Computed values

crystal & space group & system & functional & remark & surface energy γ [J/m^2] \\
\hline
(0001) InCu$_{3}$O$_{2}$ surface & R$\bar{3}$m, #166 & 6.5 Å thick film & SevenNet-l3i5 (machine-learned potential) & - & 0.16 \\
(010) NiCu$_{2}$ surface & Immm, #71 & 7.0 Å thick film & vdW-DF-cx & doubtful: it includes the strain energy of another functional's geometry & 2.55 \\